With PBEsol, we obtain for the (110) surface plane of cubic SnNiCuAg in F-43m (slab thickness = 4.4 Å) a calculated band gap of 0.0 eV.
Calculations on the (11-20) surface plane of wurtzite CdS in P6_3mc (slab thickness = 8.4 Å) with HSE06@PBE yield a calculated band gap of 2.7 eV. Experiment gives bulk CdS (wurtzite, P63mc) a band gap of 2.42 eV (at Γ).
Calculations on pyrite-type PtSb2 with LDA yield a calculated band gap of 0.0 eV. Experimentally, PtSb2 (Pa-3) has a band gap of 0.11 eV (pyrite, little temperature dependence up to room temperature).
Calculations on the (001) surface plane of FeB-type HfSi (slab thickness = 7.9 Å) with PBE+SOC yield a calculated band gap of 0.0 eV.
Calculations on monoclinic Al3Y3In2N8 in Pm with HSE06@PBE yield a calculated band gap of 2.0 eV.
Calculations on WTi3Se5Te2S in P3m1 with rVV10 yield a calculated band gap of 0.0 eV.
Calculations on monoclinic MoTiZrN3 in Pm with rSCAN yield a calculated band gap of 0.0 eV.
With WC, we obtain for a two-dimensional crystal of hexagonal WSTe in P6_3mc (2-layer stack) (remark: doubtful: the gap is so narrow that the bands may be crossed or inverted) a calculated band gap of 0.0 eV.
Calculations on a two-dimensional crystal of monoclinic SnHf3Se2S6 in C2/m (2-layer stack) with r2SCAN+D3(BJ) yield a calculated band gap of 0.3 eV.
With r2SCAN, we obtain for a (100)-oriented film of MoWSi4 (film thickness ca. 9 Å, Miller indices {110} in the underlying tetragonal lattice, Ta substitution at the outermost Mo positions) a calculated band gap of 0.0 eV.
Calculations on tetragonal Ti2CaBaO6 in P4mm with optB88-vdW yield a calculated band gap of 1.8 eV.
Calculations on the (010) surface plane of orthorhombic W2GeSi3 in Amm2 (slab thickness = 4.6 Å) with rev-vdW-DF2 yield a calculated band gap of 0.0 eV.
Calculations on the (10-11) surface plane of α-Ga2O3 (slab thickness = 6.3 Å) with HSE06@PBE yield a calculated band gap of 4.0 eV. Experimentally, bulk Ga2O3 (α, corundum, R-3c) has a band gap of 5.1 eV.
Calculations on tetragonal Mg2SO in P4/mmm with HSEsol yield a calculated band gap of 4.5 eV.
With r2SCAN+rVV10, we obtain for the (111) surface plane of W (slab thickness = 14.6 Å) a calculated band gap of 0.0 eV. Experimentally, bulk W (Im-3m) has a band gap of 0 eV (a metal, no gap).
With HSE06@PBE, we obtain for trigonal ZnCd2SeTe2 in P3m1 a calculated band gap of 0.9 eV.